We ran r2SCAN+rVV10 on the band of the Si-O stretch of OH bonded to Si (mixed with the motion of the slab's own bonds; 2 modes per cell) on dehydrated a-SiO2 with 1.4 free OH groups per nm² and strained, exposed Si atoms (1.5 nm² cell) (remark: such values missed their lab check in r2SCAN+rVV10; one small patch, and a learned potential made the glass) and found that its harmonic band position averaged over modes with intensities as weights is 958 cm^-1 and its ω_harm (D in place of H) is 937 cm^-1.
When arsenic substituting for zinc in ZnInGaO4 (R3m) (ordered model, charge +3, no free-carrier scattering, 1e20 defects/cm³, averaged over directions) is calculated with r2SCAN + T-matrix and Boltzmann transport (remark: this method missed its lab check on dopants that give free carriers; the defect's scattering is probably a little low; the real, disordered material conducts heat much less well), the κ_lat(200 K) is 25.6 W/mK, the κ_lat(400 K) is 12.7 W/mK and the κ_lat(600 K) is 8.69 W/mK.
When the reaction O-H* + Hf(NMe2)4 → O-Hf(NMe2)3* + HNMe2 (Hf(NMe2)4 = tetrakis(dimethylamido)hafnium) at a full inhibitor layer of hexamethyldisilazane (bound by SiMe3(NHSiMe3) + H* → SiC3H9* + SiC3H11N; 2.5 per nm²) on a-HfO2 (6.7 OH/nm²) (1.19 nm² cell, gas at 10 Pa) is calculated with transition-state theory on ωB97M-V//r2SCAN+rVV10 (remark: not checked against measurements; one patch of a glass that a learned potential made; the top may be a constrained point on the way into the layer; with estimated vibrations), the Arrhenius activation energy for reaction from the adsorbed state (250 °C) is 1.49 eV, the common logarithm of the forward reaction rate coefficient (per second, from the adsorbed state) at 250 °C is -4.6 and the log10 of the reactive sticking probability at 250 °C is -15.9.
When As on Si's site next to Zn on Si's site in diamond cubic Si (Fd-3m) (charge 0, spin 1/2, about Cs symmetry, nucleus: Zn with 3 Si at 2.34 to 2.42 Å and 1 As at 2.45 Å, part of the defect, 2.41 Å from the atom with the most spin) is calculated with DD-PBE0 on HSE06 geometries, the ⁶⁷Zn quadrupolar coupling constant C_Q is -23.9 MHz and the integrated spin magnetization in the atom's Voronoi volume is 0.106 electrons.
We ran PBEsol + a wind-force scattering model on the migration of a substitutional Ni impurity atom into a neighboring V_Ru in Ru (P6_3/mmc) (2.64 Å jump with fractional vector 0.33, 0.67, 0.5) (remark: the same calculation in r2SCAN missed its lab check; not relaxed in its magnetic state; the calculated sign isn't robust; its sign is often wrong in transition metals) and found that its electromigration wind-force coefficient K, Z*_wind × ρ, with j parallel to the jump vector (negative = force in the direction of electron flow) is 3 μΩ·cm.